At the PBEsol on rescaled r2SCAN geometries level, nitrogen trapped by the gold vacancy in purple plague (No. 225) (N coordination: 4 Al, incl. E_f(V_Au) vs. elemental Au, N source: N₂ gas) (remark: not checked against measurements) shows a solution energy E_sol excluding zero-point energy of 1.93 eV and a solution energy E_sol with r²SCAN ZPE of 1.93 eV.
According to PBEsol on r2SCAN geometries, an extra V atom in amorphous Ti37Al27C36 (relaxed from the largest voids, mean over sites) (remark: not checked against measurements; a learned potential made the glass; the glass settled further at some sites) has a formation energy in the V-rich limit (bulk V reference) of 0.17 eV.
At the RPBE on r2SCAN geometries level, a single interstitial W atom in a-Pd₈₀Si₂₀ (starting positions at the largest voids, after relaxation, mean over sites) (remark: not checked against measurements; a learned potential made the glass) shows a formation energy in the W-rich limit (bulk W reference) of 1.40 eV and an E_sol at the saddle point of the easiest hop, referenced to bulk W of 2.35 eV.
At the rev-vdW-DF2 on r2SCAN+rVV10 geometries level, one H2O molecule in silicon-rich amorphous SiN:H network in which H makes up 13% of the atoms (Si₅₂N₅₆H₁₆ cell) (site of lowest insertion energy in one supercell, nearest atom of the unperturbed glass 1.98 Å from its center, tightest contact H–H 1.79 Å) (remark: not checked against measurements; the glass is a bond-switching model; for the intact gas, which may also react with the glass) shows a solution energy E_sol (gas-phase reference, negative = bound) of -0.22 eV.
According to r2SCAN on r2SCAN+rVV10 geometries, one He atom in amorphous HfSiO4 (at one cell's lowest site, centred 3.04 Å from the nearest atom of the undisturbed glass, closest contact He to O 3.04 Å) (remark: not checked against measurements; a learned potential made the glass) has a solution energy E_sol (gas-phase reference, negative = bound) of -0.01 eV.
At the rev-vdW-DF2 on r2SCAN+rVV10 geometries level, one NH3 molecule in hydrogenated amorphous carbon (a-C:H) with 36% H (modelled as C96H54) (at one cell's lowest site, centred 2.31 Å from the nearest atom of the undisturbed glass, closest contact H to H 2.04 Å) (remark: not checked against measurements; the glass is a bond-switching model; for the intact gas, which may also react with the glass) shows a solution energy E_sol (gas-phase reference, negative = bound) of -0.27 eV.
At the DFT (r2SCAN) level, Na on Ni's site in NiAl (Pm-3m) (rich limits set by the pure elements or spontaneous vacancies, ignoring other compounds) (remark: not checked against measurements) shows a solution energy of Na under Ni-rich conditions, relative to bulk Na of 3.39 eV and a solution energy of Na under Al-rich conditions, relative to bulk Na of 2.33 eV.
According to DFT (r2SCAN), sulfur trapped by the ruthenium vacancy in ruthenium aluminide (No. 221) (S coordinated by 7 Ru and 4 Al, one Al displaced from its site onto the Ru sublattice, vacancy formation energy included, S from H₂S with H₂ as by-product, removed Ru referenced to elemental Ru) (remark: not checked against measurements) has a solution energy E_sol excluding zero-point energy of 1.49 eV and an E_sol (with ZPE) of 1.40 eV.
At the PBEsol on r2SCAN geometries level, a single interstitial B atom in a-Ti₃₇Al₂₇C₃₆ (starting positions at the largest voids, after relaxation, mean over sites) (remark: not checked against measurements; a learned potential made the glass; the glass settled further at some sites) shows a formation energy in the B-rich limit (bulk B reference) of -0.08 eV.
According to r2SCAN+rVV10, one NH3 molecule in a-SiBCN containing 8 at.% H (Si₂₈B₂₄N₅₄C₈H₁₀ cell) (guest in the most stable position of one cell, its centre 1.95 Å from the nearest atom of the empty glass, nearest guest–host pair N–B at 1.61 Å) (remark: not checked against measurements; the glass is a bond-switching model; for the intact gas, which may also react with the glass) has a solution energy E_sol (gas-phase reference, negative = bound) of -1.05 eV and a zero-point energy (ZPE) contribution to the energy of solution of 0.20 eV.
At the PBE0-D3(BJ) on r2SCAN+rVV10 geometries level, one CH4 molecule in low-density non-crystalline SiO₂ (guest in the most stable position of one cell, its centre 3.25 Å from the nearest atom of the empty glass, nearest guest–host pair H–O at 2.67 Å) (remark: not checked against measurements; the glass is a bond-switching model) shows a solution energy E_sol (gas-phase reference, negative = bound) of -0.30 eV.
According to r2SCAN+rVV10, one N2 molecule in amorphous Al₂SiO₅ network (guest in the most stable position of one cell, its centre 2.6 Å from the nearest atom of the empty glass, nearest guest–host pair N–O at 2.67 Å) (remark: not checked against measurements; a learned potential made the glass) has a solution energy E_sol (gas-phase reference, negative = bound) of 0.07 eV and a zero-point energy (ZPE) contribution to the energy of solution of 0.05 eV.
According to RPBE on r2SCAN geometries, Hf at the Si position (Hf_Si) in titanium disilicide (No. 70) (chemical potentials bounded by the elemental phases or spontaneous vacancy formation, competing compounds not considered) (remark: not checked against measurements) has a solution energy of Hf under Ti-rich conditions, relative to bulk Hf of 0.56 eV and a solution energy of Hf under Si-rich conditions, relative to bulk Hf of 1.34 eV.
According to optB86b-vdW on r2SCAN geometries, interstitial Cu in Ti5Si3 (P63/mcm) (remark: not checked against measurements) has a Cu defect formation energy (reference: elemental bulk Cu) of 1.19 eV.
According to RPBE on r2SCAN geometries, Mo at the W position (Mo_W) in ditungsten carbide (No. 162) (remark: not checked against measurements) has a Mo impurity formation energy, referenced to bulk Mo and bulk W of -0.23 eV.
According to RPBE on rescaled r2SCAN geometries, O trapped at a vacancy of Al in TiAl3 (I4/mmm) (the lowest of the inequivalent Al sites, O next to 2 Al and 2 Ti, including the vacancy's formation, O taken from O2 gas, removed Al referred to the pure element) (remark: not checked against measurements) has a solution energy E_sol excluding zero-point energy of -0.72 eV and a solution energy E_sol with r²SCAN ZPE of -0.70 eV.
At the rev-vdW-DF2 on r2SCAN+rVV10 geometries level, one He atom in amorphous SiO₂ with one OH group per six Si atoms (Si₃₆O₇₅H₆ model) (guest in the most stable position of one cell, its centre 2.94 Å from the nearest atom of the empty glass, nearest guest–host pair He–O at 2.96 Å) (remark: not checked against measurements; the glass is a bond-switching model) shows a solution energy E_sol (gas-phase reference, negative = bound) of -0.05 eV.
At the DFT (r2SCAN) level, interstitial Fe in NiSi (Pnma) (remark: not checked against measurements; it pushes an atom of Ni off its site) shows a Fe defect formation energy (reference: elemental bulk Fe) of 1.29 eV.
According to PBE0-D3(BJ) on r2SCAN+rVV10 geometries, one Xe atom in organosilicate glass (SiCOH) with CH2 as a quarter of its bridges (modelled as Si32C16O48H32) (at one cell's lowest site, centred 3.44 Å from the nearest atom of the undisturbed glass, closest contact Xe to H 3.44 Å) (remark: not checked against measurements; the glass is a bond-switching model) has a solution energy E_sol (gas-phase reference, negative = bound) of -0.45 eV.
According to HSE06 on r2SCAN geometries, a single interstitial Bi atom in a-SiO₂ (charge state 0, averaged over the lowest-energy site in each cell) (remark: not checked against measurements; a learned potential made the glass) has a solution energy with a gas-phase Bi atom as reference of 0.32 eV.
According to RPBE on r2SCAN geometries, Pt at the Cu position (Pt_Cu) in copper dialuminide (No. 140) (remark: not checked against measurements) has a Pt impurity formation energy, referenced to bulk Pt and bulk Cu of -1.70 eV.
According to RPBE on r2SCAN geometries, a single interstitial Re atom in a-Ta₄N₅ (starting positions at the largest voids, after relaxation, mean over sites) (remark: not checked against measurements; a learned potential made the glass; the glass settled further at some sites) has a formation energy in the Re-rich limit (bulk Re reference) of 1.78 eV.
According to PBEsol on rescaled r2SCAN geometries, the bound vacancy–boron pair in titanium (No. 194) (B–Ti coordination number 12, vacancy formation term included, B chemical potential of α-rhombohedral boron) (remark: not checked against measurements) has a solution energy E_sol excluding zero-point energy of 0.67 eV.
According to DFT (r2SCAN), oxygen trapped by the rhodium vacancy in rhodium aluminide (No. 221) (4 Al and 1 Rh around O, counting Rh vacancy formation relative to pure Rh, O supplied by H₂O with loss of H₂) (remark: not checked against measurements) has a solution energy E_sol excluding zero-point energy of 2.38 eV and an E_sol (with ZPE) of 2.14 eV.